ordered MnP0.25Sb0.25As0.5 in Cm, monoclinic
functional: r²SCAN
remark: doubtful: this method may have relaxed the cell to another structure than the given one
average volume per atom: 17.8 Å3/atom

Fe2Co in I4/mmm, tetragonal, (1 1 0) surface plane, 4.0 Å film
functional: HSE
remark: doubtful: the cells may be in different spin or electronic states, so their differences needn't come from the stated change
work function φ: 4.85 eV

C40 MoSi2, Sn substitutional on Si, 5.56% Sn
functional: HSE
theoretical width of the largest electronic gap close to EF: 0.463 eV
theoretical energy separation between the highest filled and lowest empty states: 0.463 eV

LaPt4CuGa2 in R-3m, rhombohedral, Zn substitutional on Ga, 1 in 8
functional: GGA-PBEsol
near-Fermi-level density of states (DOS, window half-width ≈ 0.4 eV): 0.430 states/eV per atom

Y2Pt5Cu5 in Pmmm, neutral Pt-on-Cu antisite (next to 3 Cu and 5 Pt), 24-atom cell
functional: HSE
near-Fermi-level density of states (DOS, window half-width ≈ 0.4 eV): 0.292 states/eV per atom

GdAuSn in P6_3mc, hexagonal, (10-10) surface plane, 4.0 Å film
functional: HISS
theoretical band-gap energy: 0.00 eV

Sr2Ca2S3O in Imm2
functional: vdW-DF-C09
enthalpy of formation: -2.54 eV per atom

Ti4NbC3N2 in R-3m, rhombohedral, neutral C antisite on the N site, 40-atom cell
functional: GGA-PBEsol
near-Fermi-level density of states (DOS, window half-width ≈ 0.4 eV): 0.299 states/eV per atom

Nb7Mo in I4/mmm, tetragonal, (1 0 0) surface plane, 6.9 Å film
functional: r²SCAN+D3(BJ)-ATM
surface energy per unit area: 2.63 J m⁻²

ordered Hf0.75Zr0.25N in P-6m2, hexagonal, S substitutional on N (next to 6 Hf), 1 in 16
functional: r²SCAN
remark: doubtful
energy of substitution: 2.73 eV

Pb6Se5S in P-62m, hexagonal
functional: GGA-PBEsol
enthalpy of formation: -0.49 eV per atom

Y4PdGa12 in Im-3m
functional: PBEsol+DMFT
max. long-lived d moment (PM state): 0.000 μ_B
largest equal-time local magnetic moment of any d shell: 0.778 μ_B

Rh6Al6Si2Ge in R-3
functional: r²SCAN
D_calc: 6.720 g/cm3
avg. NN distance rNN: 2.494 Å
unit-cell parameter a: 7.078 Å
unit-cell edge length c: 15.52 Å
average nearest-neighbor distance around Si (CN = 6): 2.473 Å
average nearest-neighbor distance around Ge (CN = 6): 2.508 Å

MoTe2, Nb substitutional on Mo in a sheet, 1 in 12
functional: r²SCAN
work function φ: 5.14 eV

Fe3Al2 in Fdd2, orthorhombic, (1 0 0) surface plane, 6.4 Å film
functional: r²SCAN
remark: doubtful: the cells may differ in a second way, such as a distortion that only some of them made, so their differences needn't come from the stated change
work function φ: 4.72 eV

TaNbSbO7F in Amm2
functional: HSE
remark: doubtful
hole effective mass (harmonic mean over directions): 2.057 m₀

Nb2WMo4 in R3m, rhombohedral, Cr substitutional on Mo (next to 4 Mo and 4 Nb), 1 in 16
functional: r²SCAN+rVV10
near-Fermi-level density of states (DOS, window half-width ≈ 0.4 eV): 0.492 states/eV per atom

HfZrMo, thin film exposing the (100) face, about 8 Å thick, with Ti for the outermost Zr
functional: r²SCAN
theoretical band-gap energy: 0.00 eV

RuN2 in Pnnm, orthorhombic, (0 0 1) surface plane, 5.3 Å film
functional: r²SCAN
surface energy per unit area: 1.58 J m⁻²

HfNbCoSi2 in C2/m, (010) surface, 5.7 Å film
functional: GGA-PBEsol
surface energy per unit area: 2.74 J m⁻²

MnFePd2Ni4 in Pmm2, orthorhombic, neutral vacancy on the Ni sublattice (site 1 of 4), 32-atom cell, from the pure elements
functional: GGA-PBEsol
E_form: 1.78 eV

RuTlF6 in R-3, rhombohedral
functional: DFT-LDA
highest spin moment of any atom: 1.948 μ_B

BeGeSb2 in I-42d, tetragonal, (1 1 0) surface plane, 4.1 Å film
functional: HISS
conduction band minimum below the vacuum level: 4.37 eV

ZrIn2, thin film exposing the (001) face, about 14 Å thick, with Sn for the outermost In
functional: HSE
theoretical band-gap energy: 0.00 eV

ordered GaP0.25As0.5Sb0.25 in Pm, monoclinic, neutral Sb antisite on the As site (site 1 of 2), 32-atom cell, from the pure elements
functional: MACE-MPA-0 (machine-learned potential)
E_form: 0.57 eV

CaCu2Al in R3m, rhombohedral, (11-20) surface plane, 4.2 Å film
functional: HSE
remark: doubtful: it includes the strain energy of another functional's geometry
surface energy per unit area: 1.02 J m⁻²

ordered GaTe0.125Se0.375S0.5 in Pm, monoclinic, P substitutional on S (site 1 of 4), 1 in 8
functional: r²SCAN+D3(BJ)
energy of substitution: 1.80 eV

Tl2HgGeTe4 in I-42m, tetragonal, (1 0 0) surface plane, 12.5 Å film
functional: HSE
theoretical band-gap energy: 1.13 eV

NbInS2 in P-6m2, hexagonal, (11-20) surface plane, 6.6 Å film
functional: GGA-PBEsol
near-Fermi-level density of states (DOS, window half-width ≈ 0.2 eV): 0.397 states/eV per atom

ScFe4Ga in F-43m, Hf substituting for Sc, 1 in 4
functional: GGA-PBEsol
near-Fermi-level density of states (DOS, window half-width ≈ 0.4 eV): 0.816 states/eV per atom
spin polarization around the Fermi energy: -6.14 %
net spin magnetic moment per cell: 23.92 μ_B
highest spin moment of any atom: 1.660 μ_B

Fr4IrO4 in C2/m, monoclinic, neutral vacancy on the Fr sublattice (6-fold site), 36-atom cell
functional: MS1
remark: not the ground state
highest spin moment of any atom: 1.482 μ_B

Heusler ScCu2Ga
functional: rev-vdW-DF2
near-Fermi-level density of states (DOS, window half-width ≈ 0.4 eV): 0.348 states/eV per atom